Formula & Symmetry & Case & Theory & Remark & A$_{iso}$(¹¹⁵In) [MHz] & b(¹¹⁵In) (A∥ = a + 2b) [MHz] \\
\hline
bixbyite In$_2$O$_3$ & #206 & nitrogen substituting for oxygen paired with nitrogen substituting for oxygen (NO–NO), charge +3, spin 1/2, about C1 symmetry, nucleus: In with 4 O at 2.06 to 2.12 Å and 2 N at 2.34 to 2.40 Å, 2.4 Å from the atom with the most spin & HSE06 hybrid DFT & the isotropic part lacks core polarization & -34.9 & 5.79 \\